{"formula": "HfNb4N5", "sg": "I4/mmm", "case": "+1.5% uniaxial strain along [001]", "xc": "DFT (PBE)", "volume [Å³/atom]": 11}